| formula | space group | method | energy of mixing from TiSi2 and TiGe2 in the Fddd structure [meV/atom] |
|---|---|---|---|
| Ti2Si3Ge | C2, no. 5 | PET-MAD-S 1.6 (machine-learned potential) | 18.85 |
| TiSiGe | Fdd2, no. 43 | PET-MAD-S 1.6 (machine-learned potential) | 24.07 |